A 2D sheet of TlGaSSe was studied in hybrid DFT (HSE06) (remark: doubtful), where its VBM depth below vacuum equals 5.68 eV.
Ge3SnTi2O9 [P4/mmm] was studied in MACE-MPA-0 (machine-learned potential) (remark: without LO-TO splitting), where its ω_max(Γ) equals 840 cm-1.